Simulation summary

Within r²SCAN+rVV10, Mo(CO)6 adsorbed on NH-terminated TiN(111) (a full NH monolayer on the sites of the next N layer) (0.93 nm² periodic slab model) (remark: not checked against measurements) is found to have a molecular adsorption energy (negative if bound) of -0.46 eV.
Within rev-vdW-DF2//r²SCAN+rVV10, N-covered Al(111) at a coverage of 3.6 N atoms/nm², starting from the clean surface (in-plane supercell area: 0.83 nm2) (remark: a rebuilt layer, which a real surface needn't reach; r2SCAN+rVV10 missed its lab check on level shifts) is found to have a work function of 4.44 eV and a change in work function from the unmodified surface of 0.20 eV.
Within transition-state theory on optB88-vdW//r²SCAN+rVV10, the reaction AlMe3 → C3H8Al* + H* (by C-H scission; AlMe3 = trimethylaluminium) on clean Ru(0001) surface (supercell area 1.01 nm², p$_{gas}$ = 10 Pa) (remark: r2SCAN+rVV10 missed its lab check on sticking probabilities; a lower path may exist; with estimated vibrations) is found to have a Arrhenius activation energy of the reaction from the adsorbed state (250 °C) of 0.50 eV, a log10 of the rate constant of the reaction from the adsorbed state in s⁻¹ (250 °C) of 9.0 and a log10 of the reaction probability per collision (250 °C) of 0.0.
the aqueous cleavage of the Si-N bond of SiH(NH2)2-NHSiH3 (a cluster model of hydrogen-rich nitride or polysilazane) by OH⁻ (3 further explicit waters, etchant at 1 mol/L, associative path) was studied in ωB97M-V/SMD//B3LYP-D4 (remark: this method missed its lab check), where its electronic energy of the reactant complex relative to the separated reactants equals -35.5 kJ/mol, its electronic energy of the first transition state relative to the separated reactants (Si-O forms) equals -10.7 kJ/mol, its electronic energy of the first intermediate relative to the separated reactants (adduct) equals -63.2 kJ/mol, its electronic energy of the second transition state relative to the separated reactants (H transfer) equals -20.3 kJ/mol, its electronic energy of the second intermediate relative to the separated reactants (adduct) equals -34.8 kJ/mol and its electronic energy of the third transition state relative to the separated reactants (Si-N breaks) equals -25.9 kJ/mol.
Within ωB97M-V//ωB97X-D3(BJ), the gas-phase dissociation LaCp2⁺ → LaCp + Cp⁺ (remark: not checked against measurements; a ground state's spin is unsure; spin-contaminated) is found to have a dissociation energy at 0 K of 8.04 eV.
The etch step COF2(g) → COF (on 1 Hf and 1 O) + F (on 2 Hf) (COF2 breaking its C-F bond) on bare monoclinic HfO2(001) (1.06 nm² cell) was studied in ωB97M-V//r²SCAN+rVV10 (remark: not checked against measurements; the surface is metastable, as it has a lower form), where its adsorption energy before reaction (negative if bound) equals -0.92 eV and its reaction energy (from the separated reactants to the product) equals -3.70 eV.
Within r²SCAN-D4//ωB97X-D3(BJ), the gas-phase dissociative ionization e⁻ + Mo(O)MeCl → MoMeCl + O⁺ + 2 e⁻ (remark: not checked against measurements) is found to have a thermochemical threshold energy at 0 K of 20.42 eV.
Within HSE06 on r²SCAN geometries, an O atom (bonded to 2 Ga and 1 Zn; to 2 Ga and 2 Zn without the defect; 2.71 Å from the defect) at an O vacancy holding two H (charge 0; as two H on metals; the missing O was bonded to 2 Ga and 1 Zn; nearest metals Ga at 1.7 Å, Zn at 1.9 Å, Ga at 2.9 Å, Zn at 3.4 Å and Zn at 3.6 Å) in amorphous ternary oxide containing gallium and zinc in a mole ratio of 1 to 5 (remark: such values missed their lab check; a learned potential made the glass; includes a lasting rearrangement of the glass) is found to have a quadrupole coupling C_Q of ¹⁷O of 5.96 MHz.
Within r²SCAN+rVV10, a free-standing (-111) film of 6 cation layers cut from monoclinic (P21/c) ZrO2 (bare, doped with 2 N for O and 1 O vacancy per 44 Å² cell, dopants in the second cation layer) (remark: not checked against measurements; the k-mesh can miss a band edge) is found to have an ionisation energy (face near the dopants) of 6.95 eV, an ionisation energy (far face) of 6.66 eV, an electron affinity (face near the dopants) of 3.65 eV, an electron affinity (far face) of 3.35 eV and a calculated band gap (counting any surface states) of 3.30 eV.
Within PBE0-D3(BJ)//ωB97X-D3(BJ), the dipolar dissociation (DD) channel e⁻ + AlHFCl → Cl⁻ + [AlHF]⁺ + e⁻ (gas phase) (remark: not checked against measurements) is found to have a thermochemical threshold energy at 0 K of 9.30 eV.
Within vdW-DF2, H$_{2}$S on clean Ta(110) (non-dissociative adsorption, θ = 0.81 nm⁻²) (remark: at best metastable, as a reacted form is lower in r2SCAN+rVV10) is found to have a shortest bond from adsorbate S to surface Ta of 2.64 Å.
CH$_{2}$NH$_{2}$* → CHNH$_{2}$* + H* on the N-terminated ε-TaN(10-11) surface was studied in optB88-vdW//rev-vdW-DF2 (remark: not checked against measurements), where its reaction energy (each species adsorbed separately) equals -0.56 eV.
An In atom (neighbours O at 2.02, 2.06, 2.07 and 2.19 Å; nearest metal In at 3.14 Å; 4.83 Å from the defect) at an O vacancy (charge +1; the missing O was bonded to 1 In, 1 Ga and 1 Zn; nearest metals In at 1.5 Å, Zn at 2.1 Å, Zn at 2.8 Å, Ga at 3.2 Å and Ga at 3.4 Å) in amorphous In-Ga-Zn oxide (In:Ga:Zn = 4:2:3) was studied in HSE06 on r²SCAN geometries (remark: a learned potential made the glass; this form is never the stable one in HSE06), where its net s spin on the atom (in its PAW sphere) equals 0.004 electrons, its net p spin on the atom (in its PAW sphere) equals 0.003 electrons and its net d spin on the atom (in its PAW sphere) equals 0.001 electrons.
Within scalar-relativistic CCSD(T), an isolated neutral Ne–Co atom pair (zero of energy at infinitely separated atoms, lowest electronic state obtained) (remark: not checked against measurements) is found to have an interaction energy (0.15 Å apart) of 9277.2 eV, an interaction energy (0.2 Å apart) of 5264.3 eV, an interaction energy (0.25 Å apart) of 3294.6 eV, an interaction energy (0.3 Å apart) of 2222.9 eV, an interaction energy (0.35 Å apart) of 1525.5 eV and an interaction energy (0.4 Å apart) of 1044.0 eV.
C on O's site in a stack of amorphous SiO2 between W(110) electrodes with 1.8 more O per nm² (1.2 Å from the electrode's outer plane at interface 1, at a site bonded to 1 Si + 2 W, 8.8×10¹³ per cm²) was studied in r²SCAN (remark: one site in one model; only its sign was checked against measurements), where its shift of the electron barrier (positive if the effective work function rises) equals 0.06 eV.
Within HSE06 on r²SCAN geometries, a Zn atom (bonded to 4 O; 3.20 Å from the defect) at interstitial H (charge -1; as H on metal; nearest metals Zn at 1.6 Å, Zn at 1.8 Å, Zn at 2.8 Å, Zn at 3.2 Å and Ga at 3.3 Å) in amorphous Ga-Zn oxide (Ga:Zn = 1:2) (remark: such values missed their lab check; a learned potential made the glass; usually not the lowest form at this charge; includes a lasting rearrangement of the glass) is found to have a quadrupole coupling C_Q of ⁶⁷Zn of -17.6 MHz.
An In atom (bonded to 5 O at 2.08 to 2.20 Å) in a-InGaZnO$_{4}$ cooled at a rate of 270 × 10¹² K/s (quenched structure 8, no defects) was studied in LAK on r²SCAN geometries (remark: such values missed their lab check, which had only other elements; a learned potential made the glass), where its quadrupole coupling C_Q of ¹¹⁵In equals 256 MHz.
Within HSE06, interstitial Ti in zinc-blende GaP in F-43m (remark: a lower state may be missing; less sure for a partly filled d or f shell; a charge may not be stable; this method missed its lab check) is found to have a transition level above valence band (+3/+2) of 0.10 eV and a transition level below conduction band (+3/+2) of 2.16 eV.
Within HSE06 on r²SCAN geometries, a Ga atom (bonded to 4 O at 1.84 to 1.90 Å) in amorphous In-Ga-Zn oxide (In:Ga:Zn = 1:3:6) (defect-free, quenched sample 2) (remark: such values missed their lab check; a learned potential made the glass) is found to have a quadrupole coupling C_Q of ⁷¹Ga of 14.2 MHz.
The reaction O-H* + Ru(EtCp)2 → O-Ru(EtCp)* + EtCpH (Ru(EtCp)2 = bis(ethylcyclopentadienyl)ruthenium) on amorphous TiO$_{2}$ surface bearing 4.1 OH groups per nm² (1.46 nm² periodic slab model) was studied in rev-vdW-DF2//r²SCAN+rVV10 (remark: not checked against measurements; one patch of a glass that a learned potential made), where its reaction energy (from the separated reactants to the adsorbed products) equals -0.21 eV, its reaction energy (from the separated reactants to the separated products) equals 1.14 eV and its desorption energy of the gaseous product equals 1.35 eV.
rupture of the silicon–carbon bond of the low-k organosilicate model compound Si(OSiH$_{3}$)(OH)$_{2}$-CH$_{3}$ by the F⁻ anion in an aqueous medium (3 additional explicit water molecules, 1 M etchant, associative mechanism) was studied in DLPNO-CCSD(T)/CBS//B3LYP-D4 plus ωB97M-V/SMD solvation (remark: this method missed its lab check), where its Gibbs energy barrier at 25 °C (largest rise from the reactants or any minimum reached first) equals 166.1 kJ/mol and its log10 of the Eyring rate per bond in s⁻¹ (25 °C, 1 mol/L of etchant) equals -16.3.
B substituting for Ge at an extrinsic stacking fault (ESF) on (111) in Ge in No. 227 (q = -1) was studied in r²SCAN (VASP), where its Bader charge of B (on the site nearest the fault plane) equals -0.3 e, its shortest B-Ge distance (on the site nearest the fault plane) equals 2.155 Å, its displacement of B off its site (on the site nearest the fault plane) equals 0.00 Å, its Bader charge of B (far from the fault) equals -0.3 e, its shortest B-Ge distance (far from the fault) equals 2.156 Å and its displacement of B off its site (far from the fault) equals 0.00 Å.
the gas-phase dissociative electron attachment e⁻ + SbHF → SbH⁻ + F was studied in B2GP-PLYP-D3(BJ)//ωB97X-D3(BJ) (remark: not checked against measurements), where its thermochemical threshold energy at 0 K equals 3.01 eV.
Within harmonic transition-state theory on RPBE//rev-vdW-DF2, SiH$_{2}$Cl$_{2}$(ads) → SiH$_{2}$Cl(ads) + Cl(ads) on the Mo(321) surface (remark: it probably has a faster way to split; the saddle is mainly another motion than the bond's breaking; further bonds break past the saddle) is found to have a log10 of the forward rate constant in s⁻¹ (200 °C) of 11.4, a log10 of the forward rate constant in s⁻¹ (300 °C) of 11.7, a log10 of the forward rate constant in s⁻¹ (400 °C) of 11.8, a log10 of the backward rate constant in s⁻¹ (300 °C, per site at unit coverages) of -18.0 and a log10 of the reaction probability per collision from the gas (300 °C) of -5.4.